{"formula": "HfCrP", "sg": "Pnma", "case": "(001) surface, 3.7 Å film", "xc": "rMS-RPBEl", "remark": "doubtful", "net magnetic moment μ [Bohr magnetons per atom]": 0.2}
{"formula": "intermetallic MgRuIn2", "sg": "Cmcm", "xc": "LDA", "DOS within ~0.4 eV of E_F [states/eV per atom]": 0.452}
{"formula": "GaAlS2Se", "sg": "Cmc2_1", "xc": "r²SCAN+D3(BJ)", "heat of formation [eV per atom]": -0.9}
{"formula": "CaPS3", "sg": "R-3", "case": "nanosheet, 1L nanosheet", "xc": "rVV10", "ionization potential (IP) [eV]": 6.9}
{"formula": "intermetallic Fe4PdNi5", "sg": "Pmmm", "xc": "GGA-PBEsol", "DOS within ~0.4 eV of E_F [states/eV per atom]": 0.889, "near-E_F spin polarization [%]": -37.84, "largest atomic spin magnetic moment [μ_B]": 2.747}
{"formula": "TlInF3", "sg": "C2/m", "case": "(010) surface, 8.7 Å film", "xc": "HISS", "ionization potential (IP) [eV]": 6.3}
{"formula": "intermetallic Ti3Mo2Co", "sg": "P4/mmm", "xc": "HSEsol", "DOS within ~0.4 eV of E_F [states/eV per atom]": 0.842, "near-E_F spin polarization [%]": -9.18, "largest atomic spin magnetic moment [μ_B]": 1.611}
{"formula": "tantalum bismuth sulfide Ta4BiS7", "sg": "Cm", "case": "intermediate pair configuration", "xc": "r²SCAN+D3(BJ)", "shortest Bi–Bi distance [Å]": 4.710}
{"formula": "Al", "sg": "I4/mmm", "case": "Ru substituting for Al, 3.12% Ru", "xc": "r²SCAN", "DOS within ~0.4 eV of E_F [states/eV per atom]": 0.354}
{"formula": "Hf2Nb3TiC6", "sg": "C2/m", "xc": "GGA-PBEsol", "DOS within ~0.4 eV of E_F [states/eV per atom]": 0.306}
{"formula": "zinc aluminate spinel", "case": "Br_O defect, 1 of 16 replaced", "xc": "r²SCAN", "lattice constant a [Å]": 8.274, "avg. dopant–NN distance (4 neighbors) [Å]": 2.455, "relative change in volume per atom [%]": 7.299}
{"formula": "scandium gallium aluminum nitride Sc3GaAl2N6", "sg": "Pm", "case": "neutral V_N defect (site 6 of 6), relative to the pure elements, supercell of 24 atoms", "xc": "GGA-PBEsol", "ΔE_f [eV]": 3.4}
{"formula": "(100)-oriented Gd2S3-type scandia surface", "case": "11.2-Å-thick slab", "xc": "LDA", "ionization potential (IP) [eV]": 6.8}
{"formula": "Ba2SnGe", "sg": "Amm2", "xc": "LDA", "bulk modulus [GPa]": 37}
{"formula": "barium magnesium silver germanide BaMg2AgGe", "sg": "I4mm", "case": "neutral Ge_Ag defect, periodic cell with 25 atoms", "xc": "TPSS", "DOS within ~0.4 eV of E_F [states/eV per atom]": 0.389}
{"formula": "Ti2IrGe2", "sg": "C2/m", "case": "(100) surface, 8.7 Å film", "xc": "r²SCAN+SOC", "vacuum work function [eV]": 4.4}
{"formula": "Y5SiSe4", "sg": "I4/m", "xc": "MS1", "DOS within ~0.2 eV of E_F [states/eV per atom]": 0.398}
{"formula": "intermetallic RuCo6", "sg": "R-3m", "xc": "SOGGA", "DOS within ~0.4 eV of E_F [states/eV per atom]": 1.267, "near-E_F spin polarization [%]": -43.15, "largest atomic spin magnetic moment [μ_B]": 1.651}
{"formula": "intermetallic RuCo2Ni3Al6", "sg": "Pmm2", "xc": "BLYP", "DOS within ~0.4 eV of E_F [states/eV per atom]": 0.445, "near-E_F spin polarization [%]": 2.16, "largest atomic spin magnetic moment [μ_B]": 0.336}
{"formula": "scandium indium nitride Sc5In3N8", "sg": "Fmm2", "case": "neutral In_Sc defect (site 2 of 4), periodic cell with 48 atoms", "xc": "r²SCAN+D3(BJ)-ATM", "calculated largest spacing between adjacent energy levels near the Fermi level [eV]": 1.886, "calculated HOMO-LUMO energy gap ΔE_HL [eV]": 1.886}
{"formula": "(0001)-oriented hexagonal potassium bismuthide surface", "sg": "P6_3/mmc", "case": "5.4-Å-thick slab", "xc": "r²SCAN+SOC", "remark": "doubtful: it includes the strain energy of another functional's geometry", "specific surface energy [J/m2]": 0.2}
{"formula": "Cu2Sb2S5", "sg": "C2/m", "case": "nanosheet, 1L nanosheet", "xc": "rVV10", "heat of formation [eV per atom]": -0.2}
{"formula": "Al7P3As3Sb", "sg": "Imm2", "case": "neutral V_P defect (site 2 of 3), periodic cell with 28 atoms", "xc": "GGA-PBEsol", "calculated HOMO-LUMO energy gap ΔE_HL [eV]": 0.000}
{"formula": "intermetallic Ag6Al5", "sg": "Cm", "case": "neutral V_Ag defect (site 1 of 6), periodic cell with 33 atoms", "xc": "HSE06", "DOS within ~0.4 eV of E_F [states/eV per atom]": 0.273}
{"formula": "Nb3SBr7", "sg": "P3m1", "case": "nanosheet, 1L nanosheet", "xc": "rVV10", "energy of cleavage [J/m2]": 0.4}
{"formula": "AgBSe2", "sg": "I-42d", "xc": "GGA-PBEsol", "cell volume per atom [Å^3/atom]": 19}
{"formula": "nickel aluminum phosphide NiAlP", "case": "slab cut parallel to the (110) plane, thickness: approx. 12 Å, indexing: ordered cell", "xc": "GGA-PBEsol", "DOS within ~0.2 eV of E_F [states/eV per atom]": 0.206}
{"formula": "manganese rhodium germanide Mn2Rh3Ge", "case": "slab cut parallel to the (010) plane, ~13 Å thick, indexed on the ordered crystal's axes, outermost Mn replaced by Cr", "xc": "HSE06", "vacuum work function [eV]": 4.5}
{"formula": "(101)-oriented intermetallic Hf4CuZn surface", "sg": "P4/mcc", "case": "3.9-Å-thick slab", "xc": "BEEF-vdW", "DOS within ~0.2 eV of E_F [states/eV per atom]": 1.431}
{"formula": "HfGe3Si2N8", "sg": "R3m", "xc": "HISS", "calculated largest spacing between adjacent energy levels near the Fermi level [eV]": 3.550, "calculated HOMO-LUMO energy gap ΔE_HL [eV]": 3.550}
{"formula": "intermetallic Nb3Pd", "sg": "Pm-3n", "case": "neutral V_Nb defect, in the niobium-rich limit, using a cell of 32 atoms", "xc": "GGA-PBEsol", "ΔE_f [eV]": 2.5}
{"formula": "(110)-oriented intermetallic CaLaZnIn surface", "sg": "F-43m", "case": "8.0-Å-thick slab", "xc": "GGA-PBEsol", "specific surface energy [J/m2]": 0.8}